compound, space group, system, method, result
FNb2O7Sb, Cmmm, -, HSE06 hybrid DFT, a-axis length 6.422 Å; lattice parameter b 10.70 Å; c lattice constant 3.801 Å; D_calc 5.577 g cm⁻³; average nearest-neighbor distance 1.955 Å; shortest F–neighbor distance in the first coordination shell 2.099 Å
Si3CO8, C2, -, r2SCAN meta-GGA, a-axis length 7.026 Å; lattice parameter b 11.16 Å; c lattice constant 4.646 Å; D_calc 2.211 g cm⁻³; average nearest-neighbor distance 1.520 Å; cell angle beta (conventional cell) 112.4 degrees
AuBiTe, C2/c, ε_biax = +2.4% in the (001) plane, HSE06 hybrid DFT, a-axis length 12.46 Å; lattice parameter b 4.846 Å; D_calc 9.610 g cm⁻³; average nearest-neighbor distance 2.752 Å; shortest Au–neighbor distance in the first coordination shell 2.730 Å; maximum distance from Au to its first-shell neighbors 3.476 Å
GaHg2Pt2, Immm, -, r2SCAN meta-GGA, a-axis length 3.990 Å; lattice parameter b 5.591 Å; c lattice constant 8.492 Å; D_calc 15.10 g cm⁻³; average nearest-neighbor distance 2.652 Å; shortest interatomic distance involving Pt 2.471 Å